DFT results

compound, symmetry, system, functional, remark, result
Ga2NSb, Pm, -, DFT (PBEsol), -, N(E) within ~0.4 eV of E_F 0.244 states/eV per atom
fcc titanium, -, -, DFT-LDA, -, N(E) within ~0.4 eV of E_F 1.565 states/eV per atom
lanthanum diantimonide, Cmce, -, PBE+D3(BJ), doubtful, N(E) within ~0.4 eV of E_F 0.387 states/eV per atom
Ag2Li4BiSb, P4/nmm, -0.5% uniaxial strain along [100], DFT-LDA, -, N(E) within ~0.4 eV of E_F 0.168 states/eV per atom; strain energy per atom 0.136 meV atom⁻¹; σ_uniaxial (tensile > 0) -0.357 GPa